First-principles data

Crystal; Symmetry; System; Theory; Result
hexagonal TiMo3N4; P6_3/mmc, no. 194; -; HSE06; "elastic constant C33 878.9 GPa; elastic constant C44 250.5 GPa; Poisson's ratio (Hill average) 0.293"
Li4SnPbS4Se2; Cm; -; r²SCAN; electron effective mass 0.75 electron masses
Zr4NbPd3; P4/mmm; -; r2SCAN+D3(BJ); volume 18.6 Å³ per atom
NiAs-type IrSn; P63/mmc; (010) surface, 10.3 Å film; SOGGA; surface energy 1.47 J/m²